DFT results

Compound, Space group, Case, Functional, ΔHf [eV per atom], experimental value
monoclinic Hf₅ZrC₄N₂, C2/m, -, r2SCAN, -1.41, -
Mo3Rh4, P21/m, -, r2SCAN, -0.20, -
tetragonal cadmium indium tin arsenide (CdIn₂SnAs₄), I-42m, -, r2SCAN+rVV10, -0.27, -
Ag7Zn(P2O7)4, C2, -, r2SCAN, -1.64, -
monoclinic perovskite bismuth manganite, C2/c, -, r2SCAN+rVV10, -1.75, -
Ag2PbTe3, Immm, -, r2SCAN+rVV10, -0.12, -
YScS2, R-3m, -, r2SCAN, -2.17, -
orthorhombic calcium zirconate, Pnma, -, r2SCAN+U, -3.68, formation enthalpy = -1766.9 kJ/mol (298 K)
hexagonal GdBi₃ intermetallic, P6₃/mmc, -, r2SCAN+rVV10, -0.41, -
monoclinic Pr₂NiZn intermetallic, P2₁/m, -, r2SCAN, -0.26, -
Ti2TaNb, Fm-3m, -, r2SCAN, 0.10, -
monoclinic Cu₂Al₂SeS₃, C2, -, r2SCAN, -0.92, -
tetragonal Ca₂AuGa₇ intermetallic, P4mm, -, r2SCAN, -0.50, -
tetragonal strontium copper fluoride (SrCuF₄), I4/mcm, -, r2SCAN+U, -3.08, -
monoclinic KMgAsO₄, Pc, no spin, r2SCAN, -2.12, -
orthorhombic KGe₃As₃, Pnma, -, r2SCAN+rVV10, -0.25, -